DFT results

crystal & case & method & remark & absolute IR intensity A per cell (E-field perpendicular to the surface) [km/mol] \\
\hline
(111)-oriented silicon with hydrogen surface termination outside the reaction site & band of the Si-Si stretch of SiH bonded to two Cl and Si (mixed with the motion of the slab's own bonds; symmetric Si-Cl stretch of Cl bonded to Si; one mode per cell) at the reacting site after the step SiHCl3(g) → SiHCl2* + Cl* (at two neighbouring top atoms (bare Si and bare Si)), 1.2 nm² cell & r2SCAN+rVV10 & not checked against measurements; the product may have lower forms; less sure, as it couples to atoms that were held & 1.6 \\